Computed values

* Br6FeZr in C2/c: r2SCAN+U+rVV10 valence band DOS mass 8.6 mₑ, NV (300 K) 6.3e+20 per cm³, splitting between the top valence band and the next same-spin band 0.23 eV
* BrCl3V2 in C2/m: r2SCAN+U+rVV10 valence band DOS mass 8.2 mₑ, NV (300 K) 5.9e+20 per cm³, splitting between the top valence band and the next same-spin band 0.02 eV
* Br2MnN2 in C2/m: r2SCAN+rVV10 valence band DOS mass 7.0 mₑ, NV (300 K) 4.7e+20 per cm³, splitting between the top valence band and the next same-spin band 0.00 eV
* C6H20I4N2O2Pb in P21/c: r2SCAN+rVV10 valence band DOS mass 0.48 mₑ, NV (300 K) 8.4e+18 per cm³, E(VB) − E(VB−1) 0.30 eV
* DyIS in Pmmn: r2SCAN+rVV10 valence band DOS mass 1.9 mₑ, NV (300 K) 6.7e+19 per cm³, E(VB) − E(VB−1) 0.00 eV
* Cl2S2V in C2/m: r2SCAN+rVV10 valence band DOS mass 12 mₑ, NV (300 K) 1.1e+21 per cm³, splitting between the top valence band and the next same-spin band 0.00 eV